Calculated properties

When Cs4CaU3O12 in Im-3m is calculated with DFT-r2SCAN, the per-atom electron population of the occupied Cs(5p) states is 5.9, the centroid of the occupied Cs 5p PDOS (E_VBM = 0) is -6.22 eV, the per-atom electron population of the occupied U(6d) states is 1.7, the centroid of the occupied U 6d PDOS (E_VBM = 0) is -3.02 eV, the per-atom electron population of the occupied U(5f) states is 2.5 and the centroid of the occupied U 5f PDOS (E_VBM = 0) is -1.76 eV. We ran DFT-HSE06 on Ba2NF in I4_1/amd and found that its computed bandgap is 1.2 eV.